First-principles data

[r2SCAN+rVV10] SiO₂(101) surface in the α-cristobalite phase with a silanol number of 4.9 OH/nm² (single silanols), etch step (*O)3SiBr + HCl(g) → (*O)3SiCl + HBr(g) (HCl replacing Br), 1.63 nm² surface cell: highest occupied level of the slab (after the step, with any gaseous product gone, relative to vacuum) = -8.22 eV, lowest unoccupied level of the slab (after the step, with any gaseous product gone, relative to vacuum) = -1.57 eV, change in the cell's outward dipole (after the step, with any gaseous product gone, from the surface before the step) = 0.01 e Å
[r2SCAN+rVV10] clean AlN(0001)-(2×2) surface with Al adatoms, neutral Ga atom on Al's site, 1.00 nm² supercell (remark: its k-points omit Γ, so the gap may be too wide): highest occupied level of the slab (with Ga in an adatom's place, relative to vacuum) = -4.61 eV, lowest unoccupied level of the slab (with Ga in an adatom's place, relative to vacuum) = -3.10 eV, highest occupied level of the slab (with Ga in the top atomic layer (a site that bears an adatom), relative to vacuum) = -4.47 eV, lowest unoccupied level of the slab (with Ga in the top atomic layer (a site that bears an adatom), relative to vacuum) = -3.01 eV
[r2SCAN+rVV10] p(2×2) buckled-dimer reconstruction of clean Si(100), etch step Br2(g) → 2 Br (each on 1 Si) (Br2 breaking its Br-Br bond), 1.18 nm² surface cell (remark: its k-points omit Γ, so the gap may be too wide): highest occupied level of the slab (before the step, relative to vacuum) = -5.35 eV, lowest unoccupied level of the slab (before the step, relative to vacuum) = -4.90 eV
[r2SCAN+rVV10] Ge(100)-2×1:H, with a single H on every dimer atom, 1.28 nm² supercell: highest occupied level of the slab (relative to vacuum) = -4.93 eV, lowest unoccupied level of the slab (relative to vacuum) = -3.54 eV
[r2SCAN+rVV10] a-HfO₂ with an OH site density of 6.7 sites/nm², full inhibitor layer of trichloro(propyl)silane (bound by Si(nPr)Cl3 + H* → SiC3H7Cl2* + HCl), A = 1.19 nm², θ = 2.5 molecules nm⁻² (remark: one patch of a glass that a learned potential made): highest occupied level of the slab (relative to vacuum) = -6.00 eV, lowest unoccupied level of the slab (relative to vacuum) = -1.71 eV
[r2SCAN+rVV10] bare amorphous Al2O3, reaction SiMe3(NMe2) → SiMe3* + NMe2* (dissociative adsorption), 1.11 nm² cell (remark: one patch of a glass that a learned potential made): highest occupied level of the slab (before the step, relative to vacuum) = -7.20 eV, lowest unoccupied level of the slab (before the step, relative to vacuum) = -2.90 eV, change in the cell's outward dipole (at the transition state, from the surface before the step) = 0.25 e Å
[r2SCAN+rVV10] α-phase PdCl₂(110), 1.55 nm² surface cell: highest occupied level of the slab (relative to vacuum) = -6.67 eV, lowest unoccupied level of the slab (relative to vacuum) = -5.50 eV
[HSE06-D3(BJ)//r2SCAN+rVV10] β-phase Si₃N₄(0001) with surface densities of 6.0 nm⁻² for fluorine and 6.0 nm⁻² for NH, 1.50 nm² surface cell (remark: one edge is a state of the slab's back): highest occupied level of the slab (relative to vacuum) = -6.92 eV, lowest unoccupied level of the slab (relative to vacuum) = -1.87 eV